DFT results

crystal, symmetry, system, functional, remark, result
cubic C (carbon), "Fd-3m, no. 227", "B_C at the (111) intrinsic stacking fault, in the q = -1 charge state", r2SCAN (VASP), -, Bader charge of B (on the site nearest the fault plane) 2.0 e; shortest B-C distance (on the site nearest the fault plane) 1.584 Å; displacement of B off its site (on the site nearest the fault plane) 0.00 Å; Bader charge of B (far from the fault) 2.0 e; shortest B-C distance (far from the fault) 1.579 Å; displacement of B off its site (far from the fault) 0.00 Å
cubic Mo (molybdenum), "Im-3m, no. 229", "B–vacancy complex, B adjacent to 13 Mo", r2SCAN meta-GGA, -, Bader charge of B -0.76 e; Bader volume of B 12.3 Å³
diamond-cubic Ge, Fd-3m, "B on Ge's site next to interstitial O, at the measured lattice, charge -1, atom: B with 1 O at 1.37 Å and 3 Ge at 2.15 to 2.17 Å, part of the defect", r2SCAN meta-GGA, -, Bader charge of B (ground state) 0.74 e
bare AlN (10-10) substrate, -, "B atom (in BCl2; bonded to 2 Cl, and to N of the surface) of reacted BCl3 (split into BCl2 (on Al and N) and Cl (on Al)), coverage = 1.08/nm2", r2SCAN on r2SCAN+rVV10 geometries, "other products may be lower; less sure, as electrons probably drifted into a level that the hole pulls down", "Bader charge of B (with the core hole, counting its charge) 0.89 e; adsorbate's gain of Bader electrons with the core hole (which overstates the charge transfer) 0.99"
cubic BN (boron nitride), "F-43m, no. 216", "(O(N) + H(i)) complex, charge 0, atom: B with 1 H at 1.11 Å and 3 N at 1.54 Å, 1.1 Å from the defect", r2SCAN meta-GGA, -, Bader charge of B (ground state) 2.11 e; change in the Bader charge of B (from the perfect crystal) -0.08 e
Ru, P63/mmc, "B migration by the interstitial mechanism, at the highest saddle for diffusion in three dimensions, B next to 6 Ru", r2SCAN meta-GGA, -, Bader charge of B 0.53 e; Bader volume of B 5.2 Å³
clean monoclinic ZrO2(-111) slab, -, "B atom (in B2H6; bonded to 3 H, and to O of the surface) of reacted B2H6 (rearranged), coverage = 0.75/nm2", r2SCAN on r2SCAN+rVV10 geometries, other products may be lower, "Bader charge of B (ground state) 1.96 e; Bader charge of B (with the core hole, counting its charge) 0.70 e; adsorbate's gain of Bader electrons with the core hole (which overstates the charge transfer) 0.52"
amorphous Si3N4 with 4.3 NH2 and 4.3 NH per nm², -, "B atom (bonded to 3 F, and to N of the surface) of intact adsorbed BF3, coverage 0.86 per nm²", r2SCAN on r2SCAN+rVV10 geometries, "one small patch, and a learned potential made the glass; the surface is metastable, as it has a lower form", "Bader charge of B (ground state) 2.43 e; Bader charge of B (with the core hole, counting its charge) 2.15 e; adsorbate's gain of Bader electrons with the core hole (which overstates the charge transfer) 0.56"
hexagonal SiC (silicon carbide), "P63mc, no. 186", "boron occupying the carbon site at a fault with the (4,1) stacking sequence on the (0001) plane, 4H polytype, Zhdanov notation read towards the Si face, charge state -1", r2SCAN (VASP), -, Bader charge of B (on the site nearest the fault plane) -2.6 e; shortest B-Si distance (on the site nearest the fault plane) 1.903 Å; displacement of B off its site (on the site nearest the fault plane) 0.00 Å; Bader charge of B (far from the fault) -2.6 e; shortest B-Si distance (far from the fault) 1.905 Å; displacement of B off its site (far from the fault) 0.01 Å
cubic Si (silicon), "Fd-3m, no. 227", "B_Si at the (111) intrinsic stacking fault, in the q = -1 charge state", r2SCAN (VASP), -, Bader charge of B (on the site nearest the fault plane) -1.1 e; shortest B-Si distance (on the site nearest the fault plane) 2.084 Å; displacement of B off its site (on the site nearest the fault plane) 0.00 Å; Bader charge of B (far from the fault) -1.2 e; shortest B-Si distance (far from the fault) 2.084 Å; displacement of B off its site (far from the fault) 0.00 Å
bare (111)-oriented iridium surface, -, "B atom (bonded to 3 Cl, and to Ir of the surface) of intact adsorbed BCl3, coverage = 0.98/nm2", r2SCAN on r2SCAN+rVV10 geometries, "at best metastable, as a reacted form is lower", "Bader charge of B (ground state) 1.49 e; Bader charge of B (with the core hole, counting its charge) 0.28 e; adsorbate's gain of Bader electrons with the core hole (which overstates the charge transfer) 1.03"
cubic OsAl, "Pm-3m, no. 221", "B bound to the Al vacancy, B coordinated by 8 Os and 6 Al", r2SCAN meta-GGA, -, Bader charge of B -0.04 e; Bader volume of B 7.9 Å³
cubic RhAl (rhodium aluminide), "Pm-3m, no. 221", "B(i), most stable position, B coordination: 2 Rh + 4 Al", r2SCAN meta-GGA, -, Bader charge of B -0.76 e; Bader volume of B 10.1 Å³